1. monoclinic Ba3Ta2Se9 (#14): r²SCAN cohesive energy E_coh 4.71 eV/atom
2. B2 ScRu: r²SCAN cohesive energy E_coh 5.72 eV/atom
3. orthorhombic molybdenum(III) bromide (#59): r2SCAN+rVV10 cohesive energy E_coh 3.38 eV/atom
4. demicheleite-(Br) (bismuth thiobromide): r²SCAN cohesive energy E_coh 2.81 eV/atom
5. tetragonal scheelite bismuth vanadium tetraoxide (#88): r²SCAN cohesive energy E_coh 5.15 eV/atom
6. monoclinic Ni3Sn4 (#12): r²SCAN cohesive energy E_coh 3.99 eV/atom
7. K2CrO4 (Pnma): r2SCAN+rVV10 cohesive energy E_coh 4.61 eV/atom
8. β-AgI (P63mc): r²SCAN cohesive energy E_coh 2.37 eV/atom; vs experiment: AgI (phase not stated): cohesive energy 109 kcal/mol
9. monoclinic CeMoO4Cl (#7): r²SCAN cohesive energy E_coh 5.92 eV/atom
10. cubic tricopper nitride: r²SCAN cohesive energy E_coh 3.88 eV/atom
11. rhombohedral dithallium sulfide (#146): r²SCAN cohesive energy E_coh 2.80 eV/atom; vs experiment: Tl2S (R-3): cohesive energy 2.52 eV per atom (heats of formation)
12. CrB-type niobium monoboride: r²SCAN cohesive energy E_coh 7.14 eV/atom